DFT results

We ran Meep, on r2SCAN with the gap of HSE06 on TaGa2Sr2SbO10 (space group P-1, triclinic) and found that its WGP extinction ratio at 193 nm is 13.1 dB and its pass-axis transmittance of the wire grid at 193 nm is 42 %.

We ran Meep, on r2SCAN on Zn4SrGe2 (space group Cmmm, orthorhombic) and found that its WGP extinction ratio at 193 nm is 5.5 dB and its pass-axis transmittance of the wire grid at 193 nm is 27 %.

We ran Meep, on r2SCAN+rVV10 on Zr5Se8 (space group Cm) and found that its WGP extinction ratio at 193 nm is 23.5 dB and its pass-axis transmittance of the wire grid at 193 nm is 29 %.

We ran Meep, on r2SCAN on Rh2MnAl (space group Fm-3m) and found that its WGP extinction ratio at 193 nm is 14.7 dB and its pass-axis transmittance of the wire grid at 193 nm is 26 %.